Simulation summary

- koutekite (Cu₅As₂), (0 2 1)-oriented surface, terminated by 2 Cu over CuAs₂: r²SCAN surface energy 0.71 J/m2
- Tl2AlF5 (Cmcm), (010) surface, ending in half a plane of Tl over F: r²SCAN surface energy 0.17 J/m2
- Ga2S3 (Imm2), (110) surface, ending in S over Ga, from the bulk band edges: r²SCAN ionization potential 6.31 eV
- monoclinic YSbS₃ (P2₁/m), nitrogen replacing sulfur (N_S), Wyckoff 2e, fractional coordinates (0.46, 0.25, 0.33), defect formation energy minimized over allowed chemical potentials: r2SCAN+rVV10 with HSE06 band edges formation energy with Fermi level in mid gap 2.39 eV